| formula | symmetry | system | method | remark | result |
|---|---|---|---|---|---|
| orthorhombic ordered Ga0.5Al0.5P0.5Sb0.5 | Pmm2 | +1% biaxial strain in the (010) plane | r2SCAN meta-GGA | - | E_strain 2.140 meV per atom; avg. in-plane stress (+ = tension) 1.432 GPa |
| tetragonal Ag1 Au2 Co1 In2 | P-4m2 | - | r2SCAN meta-GGA | not the ground state | softest optical mode frequency at q = 0 (negative if unstable) 55.61 cm^-1 |
| trigonal Cs1 Ir1 O2 | P-3m1 | - | SevenNet-l3i5 (machine-learned potential) | - | G_Hill 44.07 GPa; Hill-averaged Young's modulus 120.4 GPa; c11 298.2 GPa; c12 143.7 GPa; c13 61.98 GPa; c33 245.4 GPa |
| orthorhombic ordered HgS0.25Te0.75 | Pmm2 | - | r2SCAN meta-GGA | - | softest optical mode frequency at q = 0 (negative if unstable) 12.82 cm^-1 |
| Ca4AsPF2 | Pmm2 | - | r2SCAN meta-GGA | - | effective mass of electrons 0.33 m_0 |
| tetragonal Ag2 In1 S4 Sc1 | I-4 | +1.2% shear strain between [001] and [100] | PBEsol0+SOC | - | calculated Eg 3.17 eV |
| D019 WCo3 | P63/mmc | +3% biaxial strain in the (10-10) plane, other dimensions held | CHGNet 0.3.0 (machine-learned potential) | - | E_strain 31.10 meV per atom; avg. in-plane stress (+ = tension) 13.47 GPa |
| La2TeS | R-3m | - | SevenNet-l3i5 (machine-learned potential) | - | average volume per atom 29.7 Å3/atom |